DFT results

LaAu₄Al (space group #65)
functional: r2SCAN
electrons per atom (filled shells, La 5d): 2.2
band centre from the Fermi level (filled shells, La 5d): -2.83 eV
electrons per atom (filled shells, La 4f): 0.2
band centre from the Fermi level (filled shells, La 4f): -2.56 eV
electrons per atom (filled shells, Au 5d): 9.6
band centre from the Fermi level (filled shells, Au 5d): -4.95 eV

NbPdAs₂ (space group #62)
functional: r2SCAN
electrons per atom (filled shells, Nb 4d): 4.4
band centre from the Fermi level (filled shells, Nb 4d): -3.16 eV
electrons per atom (filled shells, Pd 4d): 9.1
band centre from the Fermi level (filled shells, Pd 4d): -3.78 eV
electrons per atom (filled shells, As 4s): 1.6
band centre from the Fermi level (filled shells, As 4s): -11.96 eV

NdPt₂Ge₂ (space group #129)
functional: r2SCAN
electrons per atom (filled shells, Nd 5d): 2.2
band centre from the Fermi level (filled shells, Nd 5d): -2.75 eV
electrons per atom (filled shells, Pt 5d): 9.0
band centre from the Fermi level (filled shells, Pt 5d): -4.01 eV
electrons per atom (filled shells, Ge 4s): 1.4
band centre from the Fermi level (filled shells, Ge 4s): -9.43 eV

CrMn₂Ir (space group #123)
functional: r2SCAN
electrons per atom (filled shells, Cr 3d): 5.0
band centre from the Fermi level (filled shells, Cr 3d): -2.66 eV
electrons per atom (filled shells, Mn 3d): 5.5
band centre from the Fermi level (filled shells, Mn 3d): -3.16 eV
electrons per atom (filled shells, Ir 5d): 8.2
band centre from the Fermi level (filled shells, Ir 5d): -3.18 eV

Mg₂NiIn₂ (space group #141)
functional: r2SCAN
electrons per atom (filled shells, Ni 3d): 9.1
band centre from the Fermi level (filled shells, Ni 3d): -1.66 eV
electrons per atom (filled shells, In 5s): 1.5
band centre from the Fermi level (filled shells, In 5s): -5.58 eV
electrons per atom (filled shells, In 5p): 2.7
band centre from the Fermi level (filled shells, In 5p): -2.79 eV

Mn2ZnGa (space group I4/mmm)
functional: r2SCAN
electrons per atom (filled shells, Ga 4p): 3.1
band centre from the Fermi level (filled shells, Ga 4p): -3.59 eV

Co₃(N₂H₄)₂(N₃)₆ (space group #14)
functional: r2SCAN
electrons per atom (filled shells, Co 3d): 7.3
band centre from the valence band top (filled shells, Co 3d): -2.09 eV
electrons per atom (filled shells, N 2p): 3.4
band centre from the valence band top (filled shells, N 2p): -5.75 eV
electrons per atom (filled shells, H 1s): 0.4
band centre from the valence band top (filled shells, H 1s): -7.88 eV

V₅Mn (space group #12)
functional: r2SCAN
electrons per atom (filled shells, V 3d): 4.0
band centre from the Fermi level (filled shells, V 3d): -1.49 eV
electrons per atom (filled shells, Mn 3d): 5.9
band centre from the Fermi level (filled shells, Mn 3d): -1.85 eV

Bi₆MgO₈(SO₄)₂ (space group #5)
functional: r2SCAN
electrons per atom (filled shells, Bi 6s): 1.7
band centre from the valence band top (filled shells, Bi 6s): -7.93 eV
electrons per atom (filled shells, Bi 6p): 1.3
band centre from the valence band top (filled shells, Bi 6p): -3.17 eV
electrons per atom (filled shells, S 3p): 1.2
band centre from the valence band top (filled shells, S 3p): -6.70 eV

Tl₂ReBr₄Cl₂ (space group #12)
functional: r²SCAN+rVV10
electrons per atom (filled shells, Tl 6s): 2.0
band centre from the valence band top (filled shells, Tl 6s): -3.85 eV
electrons per atom (filled shells, Tl 6p): 0.8
electrons per atom (filled shells, Re 5d): 5.1
band centre from the valence band top (filled shells, Re 5d): -2.90 eV
electrons per atom (filled shells, Br 4p): 5.3

Ra₂LaRuO₆ (space group #225)
functional: r2SCAN
electrons per atom (filled shells, O 2p): 5.0
band centre from the valence band top (filled shells, O 2p): -2.33 eV

Er₅Pt₂Bi (space group #140)
functional: r2SCAN
electrons per atom (filled shells, Bi 6p): 3.8
band centre from the Fermi level (filled shells, Bi 6p): -3.09 eV

GdEr₄Al₁₅ (space group #166)
functional: r2SCAN
electrons per atom (filled shells, Gd 5d): 2.8
band centre from the Fermi level (filled shells, Gd 5d): -2.44 eV
electrons per atom (filled shells, Gd 4f): 7.0
band centre from the Fermi level (filled shells, Gd 4f): -4.94 eV
electrons per atom (filled shells, Er 5d): 2.7
band centre from the Fermi level (filled shells, Er 5d): -2.46 eV

BaScMgSn₂ (space group #119)
functional: r2SCAN
electrons per atom (filled shells, Ba 5p): 6.0
band centre from the Fermi level (filled shells, Ba 5p): -13.92 eV
electrons per atom (filled shells, Sc 3d): 1.8
band centre from the Fermi level (filled shells, Sc 3d): -1.31 eV
electrons per atom (filled shells, Sn 5s): 1.6
band centre from the Fermi level (filled shells, Sn 5s): -7.37 eV

CsBa2SnS4Cl (space group P21/c)
functional: r²SCAN+rVV10
electrons per atom (filled shells, Cs 5p): 6.0
band centre from the valence band top (filled shells, Cs 5p): -7.22 eV
electrons per atom (filled shells, Ba 5p): 6.0
band centre from the valence band top (filled shells, Ba 5p): -11.69 eV
electrons per atom (filled shells, Sn 5s): 1.1
band centre from the valence band top (filled shells, Sn 5s): -7.92 eV

MnPdTe₄ (space group #12)
functional: r²SCAN+rVV10
electrons per atom (filled shells, Te 5p): 4.3
band centre from the Fermi level (filled shells, Te 5p): -3.20 eV

SrCaIr₂ (space group #38)
functional: r2SCAN
electrons per atom (filled shells, Ir 5d): 8.3
band centre from the Fermi level (filled shells, Ir 5d): -2.59 eV

Sc5Pd2 (space group Cccm)
functional: r2SCAN
electrons per atom (filled shells, Sc 3d): 1.8
band centre from the Fermi level (filled shells, Sc 3d): -1.39 eV
electrons per atom (filled shells, Pd 4d): 9.2
band centre from the Fermi level (filled shells, Pd 4d): -3.73 eV

Sr2Rh4IrSn3 (space group P-4m2)
functional: r2SCAN
electrons per atom (filled shells, Rh 4d): 8.5
band centre from the Fermi level (filled shells, Rh 4d): -2.43 eV
electrons per atom (filled shells, Ir 5d): 8.1
band centre from the Fermi level (filled shells, Ir 5d): -2.60 eV
electrons per atom (filled shells, Sn 5s): 1.5
band centre from the Fermi level (filled shells, Sn 5s): -7.87 eV

Y₃Ga₅ (space group #62)
functional: r2SCAN
electrons per atom (filled shells, Y 4d): 2.1
band centre from the Fermi level (filled shells, Y 4d): -1.94 eV
electrons per atom (filled shells, Ga 4s): 1.1
band centre from the Fermi level (filled shells, Ga 4s): -6.18 eV
electrons per atom (filled shells, Ga 4p): 2.2
band centre from the Fermi level (filled shells, Ga 4p): -2.60 eV

Ba₂NdRuO₆ (space group #225)
functional: r2SCAN
electrons per atom (filled shells, Ba 5p): 5.9
band centre from the valence band top (filled shells, Ba 5p): -11.73 eV
electrons per atom (filled shells, Nd 5d): 1.5
band centre from the valence band top (filled shells, Nd 5d): -3.12 eV
electrons per atom (filled shells, Ru 4d): 5.5
band centre from the valence band top (filled shells, Ru 4d): -4.16 eV

Hf₂VAl₃ (space group #194)
functional: r2SCAN
electrons per atom (filled shells, Hf 5d): 3.1
band centre from the Fermi level (filled shells, Hf 5d): -1.66 eV
electrons per atom (filled shells, V 3d): 3.9
band centre from the Fermi level (filled shells, V 3d): -1.41 eV
electrons per atom (filled shells, Al 3p): 2.4
band centre from the Fermi level (filled shells, Al 3p): -3.18 eV

BaSrMg₁₀ (space group #47)
functional: r2SCAN
electrons per atom (filled shells, Ba 5p): 6.0
band centre from the Fermi level (filled shells, Ba 5p): -13.93 eV

Ni₂GaAl₂ (space group #164)
functional: r2SCAN
electrons per atom (filled shells, Al 3p): 2.2
band centre from the Fermi level (filled shells, Al 3p): -3.84 eV

ZnMn10N8 (space group C2/m)
functional: r2SCAN
electrons per atom (filled shells, Zn 3d): 9.9
band centre from the Fermi level (filled shells, Zn 3d): -7.91 eV
electrons per atom (filled shells, Mn 3d): 5.3
band centre from the Fermi level (filled shells, Mn 3d): -3.71 eV
electrons per atom (filled shells, N 2p): 4.4
band centre from the Fermi level (filled shells, N 2p): -5.36 eV

KAuP₂ (space group #15)
functional: r2SCAN
electrons per atom (filled shells, K 3p): 6.0
band centre from the valence band top (filled shells, K 3p): -15.03 eV
electrons per atom (filled shells, Au 5d): 9.6
band centre from the valence band top (filled shells, Au 5d): -4.47 eV
electrons per atom (filled shells, P 3p): 3.7
band centre from the valence band top (filled shells, P 3p): -3.76 eV

CaTiTaIr2 (space group I-4m2)
functional: r2SCAN
electrons per atom (filled shells, Ti 3d): 2.9
band centre from the Fermi level (filled shells, Ti 3d): -2.27 eV
electrons per atom (filled shells, Ta 5d): 4.1
band centre from the Fermi level (filled shells, Ta 5d): -2.74 eV
electrons per atom (filled shells, Ir 5d): 8.0
band centre from the Fermi level (filled shells, Ir 5d): -3.42 eV

Cr(SO₄)F (space group #2)
functional: r²SCAN+U
electrons per atom (filled shells, Cr 3d): 4.0
band centre from the valence band top (filled shells, Cr 3d): -2.31 eV
electrons per atom (filled shells, S 3p): 1.2
band centre from the valence band top (filled shells, S 3p): -6.93 eV
electrons per atom (filled shells, O 2p): 4.9
band centre from the valence band top (filled shells, O 2p): -3.63 eV

GdCo₂Ge₂ (space group #139)
functional: r2SCAN
electrons per atom (filled shells, Gd 5d): 2.3
band centre from the Fermi level (filled shells, Gd 5d): -3.00 eV
electrons per atom (filled shells, Gd 4f): 7.1
band centre from the Fermi level (filled shells, Gd 4f): -5.22 eV
electrons per atom (filled shells, Co 3d): 8.0
band centre from the Fermi level (filled shells, Co 3d): -1.90 eV

Fe₄SnSb₁₂ (space group #204)
functional: r2SCAN
electrons per atom (filled shells, Sb 5s): 1.7
band centre from the Fermi level (filled shells, Sb 5s): -9.29 eV
electrons per atom (filled shells, Sb 5p): 3.3
band centre from the Fermi level (filled shells, Sb 5p): -3.11 eV

Tl₃MnHf₂Se₆ (space group #12)
functional: r²SCAN+rVV10
electrons per atom (filled shells, Tl 6s): 1.8
band centre from the Fermi level (filled shells, Tl 6s): -6.13 eV
electrons per atom (filled shells, Tl 6p): 1.1
electrons per atom (filled shells, Mn 3d): 5.3
band centre from the Fermi level (filled shells, Mn 3d): -3.95 eV
electrons per atom (filled shells, Hf 5d): 2.7

C₁₂H₂₄Ca₂N₆NiO₂₄ (space group #2)
functional: r²SCAN+U+rVV10
electrons per atom (filled shells, Ni 3d): 8.2
band centre from the valence band top (filled shells, Ni 3d): -2.26 eV
electrons per atom (filled shells, C 2p): 2.1
band centre from the valence band top (filled shells, C 2p): -5.58 eV
electrons per atom (filled shells, O 2p): 4.8
band centre from the valence band top (filled shells, O 2p): -3.83 eV